Calculated properties

At the r2SCAN+rVV10 level, Y16Bi15Te17 [P-42m] shows a density of 7.89 g/cm³, an energy above the convex hull of competing phases of 9 meV per atom, an atomization energy per atom of 4.35 eV/atom and a N(EF) of 0.14 per eV per atom.